{"formula": "ZrPd4Al3", "sg": "R-3m", "case": "(10-10) surface, 6.3 Å film", "xc": "rev-vdW-DF2", "vacuum work function [eV]": 4.1}
{"formula": "Zn6IrCa2", "sg": "P-3m1", "xc": "r²SCAN", "ΔE_f [eV per atom]": -0.3}